r²SCAN gives a C-site vacancy complexed with F on the C site in 4H-carborundum (kk configuration on C sites, total magnetic moment 1 μ_B for q = +2 and 0 μ_B for q = +1, metastable configuration for q = +1) (remark: such energies were too low in their lab check) an Eem for electron capture at q = +2 (vertical, if radiative) of 1.15 eV, a vertical optical transition energy for electron ionization at q = +1 of 2.08 eV, a vertical luminescence energy for valence-band hole capture, initial defect charge +1 of 0.52 eV and a vertical optical transition energy for hole ionization at q = +2 of 1.46 eV.

DD-r²SCAN gives Fe on the La site in hexagonal lanthanum(III) oxide (P-3m1) (total magnetic moment 5 μB for q = 0 and 4 μB for q = -1) (remark: such values missed their lab check) an Eem for electron capture at q = 0 (vertical, if radiative) of 0.97 eV and a vertical optical transition energy for electron ionization at q = -1 of 4.21 eV.